Simulation summary

formula  space group  system  method  remark  result
Mg6AlO8  Fm-3m, No. 225  -  HISS  -  DOS within ~0.4 eV of EF 0.450 states/eV per atom
CuO  P42/mmc  P substituting for O, 12.5% P  LDA  -  DOS within ~0.4 eV of EF 0.453 states/eV per atom
SrY2Sn9  P4/mmm  neutral Sn vacancy (site 4 of 4), 24-atom cell  optB88-vdW  -  DOS within ~0.4 eV of EF 0.489 states/eV per atom
HfNb2B4  Immm, No. 71  Hf_{Nb}^{×}, 35-atom cell  PBEsol  -  DOS within ~0.4 eV of EF 0.164 states/eV per atom
Ti7C3N4  R-3m, No. 166  Zr_{Ti} (site 2 of 4), 14.3% Zr  AM05  -  DOS within ~0.4 eV of EF 0.327 states/eV per atom
Ti9Sc2Al25  C2  far pair  BEEF-vdW  -  DOS within ~0.4 eV of EF 0.580 states/eV per atom
In3AlAs4  R-3m  neutral Al-on-As antisite (next to 6 In), 32-atom cell  HSEsol  -  DOS within ~0.4 eV of EF 0.342 states/eV per atom
Ba3Cu4P4  P-3m1, No. 164  B_{i}^{×}, 33-atom cell  LDA  -  DOS within ~0.4 eV of EF 0.317 states/eV per atom
Y4Zn3Ga  R-3m  -  LDA  -  DOS within ~0.4 eV of EF 0.830 states/eV per atom
Ta5W3  P4/mmm, No. 123  Pb_{Ta} (site 3 of 3), 1 in 20  BEEF-vdW  -  DOS within ~0.4 eV of EF 0.897 states/eV per atom
CoCr2SSe3  P1  -  PBEsol  -  DOS within ~0.4 eV of EF 0.628 states/eV per atom; largest single-site spin moment (m_max) 2.210 μ_B
ordered Sn0.4Ge0.2Si0.4  C2/m, No. 12  -  r2SCAN  doubtful  DOS within ~0.4 eV of EF 0.113 states/eV per atom